Calculated properties

corundum-type Mg4O9Ta2 | G0W0 with spin-orbit coupling | computed energy gap 6.88 eV
CaIr2O4 in Fd-3m | HSE06 hybrid DFT | computed energy gap 2.91 eV